First-principles data

At the RS-DDH level, cubic perovskite lead metastannate [Pm-3m] shows an onset of strong absorption (10 per μm) of 4.681 eV, a reflectance at 589 nm of 15.40 %, a refractive index at 589 nm of 2.292, an extinction coefficient at 589 nm of 0.000, a refractive index at 193 nm of 2.074 and an extinction coefficient at 193 nm of 1.429. At the TASK level, RuO$_4$ (ruthenium tetraoxide) [C2/c] (+1.5% uniaxial deformation along [100]) shows an onset of strong absorption (10 per μm) of 3.103 eV, a reflectance at 589 nm of 20.18 %, a refractive index at 589 nm of 2.632, an extinction coefficient at 589 nm of 0.000, a refractive index at 193 nm of 1.859 and an extinction coefficient at 193 nm of 1.367. According to r2SCAN meta-GGA, CsAu$_2$PO$_4$ [I-42m] has an onset of strong absorption (10 per μm) of 2.607 eV, a reflectance at 589 nm of 15.70 %, a refractive index at 589 nm of 2.291, an extinction coefficient at 589 nm of 0.199, a refractive index at 193 nm of 2.118 and an extinction coefficient at 193 nm of 0.794. According to TASK, GeSe (germanium(II) selenide) [I4/mmm] has an onset of strong absorption (10 per μm) of 0.749 eV, a reflectance at 589 nm of 63.03 %, an extinction coefficient at 589 nm of 4.032, a refractive index at 193 nm of 0.518 and an extinction coefficient at 193 nm of 1.852. Experiment gives GeSe (Pnma) a refractive index of 4.25 (at 589 nm).